Simulation summary

r2SCAN+rVV10 gives wurtzite AlN with Sc on 41.7% of the cation sites (stress-free, one quasi-random Al28Sc20N48 cell) a unit-cell volume per cation site of 23.58 Å³, a c/a ratio of 1.504 and an average internal structural parameter u of 0.4005.
r2SCAN+rVV10 predicts that polar Pca2₁ Hf0.5Zr0.5O2 containing Sc on 6.25% of cation sites together with compensating O-site vacancies on 1.56% of O sites ((111) layer biaxially strained by +3%, one Hf15Zr15Sc2O63 quasirandom cell, no configurational averaging) has a unit-cell volume per cation site of 34.60 Å³, a mean polar displacement of the anions from their fluorite sites of 0.223 Å and a mean biaxial stress (tension positive) of 8.2 GPa.
r2SCAN+rVV10 predicts that polar Pca2₁ ZrO2 containing Lu on 6.25% of cation sites together with compensating O-site vacancies on 1.56% of O sites ((001) layer biaxially strained by -2%, one Zr30Lu2O63 quasirandom cell, no configurational averaging) has a unit-cell volume per cation site of 33.24 Å³, a mean polar displacement of the anions from their fluorite sites of 0.285 Å and a mean biaxial stress (tension positive) of -9.5 GPa.
r2SCAN+rVV10 predicts that tetragonal ZrO2 in P42/nmc with La at 3.12% and Y at 3.12% of the cation sites and O vacancies at 1.56% of the O sites for charge neutrality (relaxed lattice parameters and positions (zero stress), one Zr30LaYO63 SQS, no configurational averaging) has a unit-cell volume per cation site of 33.98 Å³.